Calculations on Cd on Ga's site next to a vacancy of N in wurtzite GaN in P63mc (charge +1, spin 1/2, about Cs symmetry, nucleus: Ga with 4 N at 1.93 to 1.99 Å, 6.23 Å from the atom with the most spin, mean of 2 alike) with PBEsol on HSE06 geometries (remark: this charge is never the stable one) yield a quadrupole coupling eQVzz/h of ⁶⁹Ga of 12.4 MHz and a net spin on the atom (in its Voronoi cell) of 0.004 electrons.